compound  space group  functional  result
InGaO2  R-3m  r²SCAN  elastic tensor component C11 283 GPa; elastic tensor component C12 96.7 GPa; elastic tensor component C13 60.2 GPa; elastic tensor component C33 410 GPa; elastic tensor component C44 52.8 GPa; elastic tensor component C14 5.2 GPa
NaZnSiO₃(OH)  P2₁2₁2₁  r²SCAN  elastic tensor component C44 32.4 GPa; elastic tensor component C55 35.7 GPa; elastic tensor component C66 26.6 GPa
La₂NiPtZn₄ intermetallic  Amm2  r²SCAN  elastic tensor component C44 23.3 GPa; elastic tensor component C55 33.3 GPa; elastic tensor component C66 60.7 GPa
yttrium ruthenium aluminum carbide (YRu₂AlC)  Cmcm  r²SCAN  elastic tensor component C44 47.3 GPa; elastic tensor component C55 79.0 GPa; elastic tensor component C66 60.1 GPa
V2MoTe6  C2/m  r2SCAN+rVV10  elastic tensor component C44 28.4 GPa; elastic tensor component C55 22.3 GPa; elastic tensor component C66 21.2 GPa; elastic tensor component C15 8.2 GPa; elastic tensor component C25 2.4 GPa; elastic tensor component C35 15.0 GPa
LaYCu intermetallic  I4mm  r²SCAN  elastic tensor component C11 81.3 GPa; elastic tensor component C12 27.9 GPa; elastic tensor component C13 34.5 GPa; elastic tensor component C33 62.8 GPa; elastic tensor component C44 20.6 GPa; elastic tensor component C66 26.6 GPa
Ba2Pt3Zn6  P-62m  r²SCAN  elastic tensor component C11 104 GPa; elastic tensor component C12 50.5 GPa; elastic tensor component C13 41.2 GPa; elastic tensor component C33 72.6 GPa; elastic tensor component C44 17.9 GPa
LaRhCuP2  I-4m2  r²SCAN  elastic tensor component C11 217 GPa; elastic tensor component C12 81.9 GPa; elastic tensor component C13 91.5 GPa; elastic tensor component C33 165 GPa; elastic tensor component C44 84.6 GPa; elastic tensor component C66 51.5 GPa
yttrium boride (YB)  R3̄m  r2SCAN+rVV10  elastic tensor component C11 204 GPa; elastic tensor component C12 38.5 GPa; elastic tensor component C13 35.5 GPa; elastic tensor component C33 140 GPa; elastic tensor component C44 6.9 GPa; elastic tensor component C14 -8.6 GPa
Ni₇Ir₃ intermetallic  C2/m  r²SCAN  elastic tensor component C46 0.4 GPa
Sc₂CrFeSi₂C  Cm  r²SCAN  elastic tensor component C44 118 GPa; elastic tensor component C55 85.1 GPa; elastic tensor component C66 84.6 GPa; elastic tensor component C15 27.2 GPa; elastic tensor component C25 1.3 GPa; elastic tensor component C35 3.4 GPa
Mg₇Si₈O₂₂(O₂)  C2/m  r²SCAN  elastic tensor component C11 147 GPa; elastic tensor component C12 50.6 GPa; elastic tensor component C13 38.1 GPa; elastic tensor component C22 196 GPa; elastic tensor component C23 69.7 GPa; elastic tensor component C33 203 GPa
ScCo6Al5  Cmmm  r²SCAN  elastic tensor component C11 323 GPa; elastic tensor component C12 49.0 GPa; elastic tensor component C13 87.9 GPa; elastic tensor component C22 326 GPa; elastic tensor component C23 87.7 GPa; elastic tensor component C33 313 GPa
Ti₄NiIr intermetallic  P4/mmm  r²SCAN  elastic tensor component C11 299 GPa; elastic tensor component C12 105 GPa; elastic tensor component C13 130 GPa; elastic tensor component C33 219 GPa; elastic tensor component C44 94.1 GPa; elastic tensor component C66 78.5 GPa
SrScO(AsO₄)  C2/c  r²SCAN  elastic tensor component C46 21.6 GPa
rubidium potassium gold arsenide (Rb₃KAu₂As₂)  Pm  r2SCAN+rVV10  elastic tensor component C11 39.5 GPa; elastic tensor component C12 12.6 GPa; elastic tensor component C13 24.5 GPa; elastic tensor component C22 31.3 GPa; elastic tensor component C23 17.9 GPa; elastic tensor component C33 37.4 GPa